Formula; Case; Method; Remark; Result
amorphous phase of GeSe; one N2 molecule, at one cell's lowest site, centred 3.33 Å from the nearest atom of the undisturbed glass, closest contact N to Ge 3.27 Å; PBE0-D3(BJ) on r²SCAN+rVV10 geometries; "not checked against measurements; a learned potential made the glass"; incorporation energy E_inc (free-gas reference, negative means bound) -0.28 eV
decomposition of surface-bound HCOOH to surface-bound COOH and H on Ru(0001) with 5.9 coadsorbed CO per nm²; 1.02 nm² cell; r²SCAN+rVV10//rev-vdW-DF2; not checked against measurements; reaction energy at infinite separation of the adsorbed species -0.67 eV
bare monoclinic HfO2(-111); "Zr atom (in Cl3Zr; bonded to 3 Cl, and to 2 O of the surface) of the adsorbed product of the step ZrCl4 → ZrCl3* + Cl*, coverage 0.76 per nm²"; r²SCAN+rVV10; the product may have lower forms; "min. Zr-Cl bond distance 2.36 Å; distance from Zr to its farthest bonded Cl neighbor 2.46 Å; shortest Zr(adsorbate)–O(surface) bond length 1.95 Å; longest Zr–O bond length to the surface 2.22 Å; z coordinate relative to the highest non-hydrogen atom of the slab without adsorbate 1.2 Å"
indium nitride; vacancy on the N sublattice, charge +1, no free-carrier scattering, 1e20 defects/cm³, averaged over directions; r²SCAN + T-matrix and Boltzmann transport; "this method missed its lab check on dopants that give free carriers; the defect's scattering is probably a little low; a lower structure may have been missed; this charge state may not be the stable one"; "κph at T = 200 K 54.2 W/(m·K); κph at T = 400 K 32.7 W/(m·K); κph at T = 600 K 24.0 W/(m·K)"